Crystal; Space group; Case; Method; Remark; Result
GaN; -; (110) film, about 8 Å thick, with In for the outermost Ga; HSEsol; doubtful: this k-mesh is coarse for a metal; work function φ 4.1 eV
ZrTaSn₂Se₈; P2/m, #10; neutral zirconium self-interstitial, 36-atom host supercell; OFR2; -; density of states N(E) averaged over approximately EF ± 0.4 eV 0.322 states/eV per atom
CrCo4; I4/m; (001) surface, 5.2 Å film; r2SCAN meta-GGA; doubtful: the cells may be in different spin or electronic states, so their differences needn't come from the stated change; work function φ 4.1 eV
Ba₂Rh₃IrSn₄; P-4m2, #115; antimony substituting for tin (site 2 of 3), 1 of 16 replaced; r2SCAN meta-GGA; -; "cell length a 4.615 Å; c 10.94 Å; doped-site bond distance d_avg, averaged over the 4 nearest neighbours 2.663 Å; lattice volume change on a per-atom basis -0.040 %"
RhIn₃; Pnma, #62; -; optPBE-vdW; -; density of states N(E) averaged over approximately EF ± 0.4 eV 0.459 states/eV per atom
La₂Zn₃Ag₅; C2, #5; -; DFT (PBEsol); -; atomic volume 21 A^3/atom
CaYPS; R3m, #160; -; HSE06 hybrid DFT; doubtful; electron band mass 0.31 m0
(10-10)-oriented Rb₂LiCrBr₆ surface; P-3m1, #164; film thickness 18.9 Å; DFT-LDA; -; largest local spin magnetic moment μ_spin 2.887 μ_B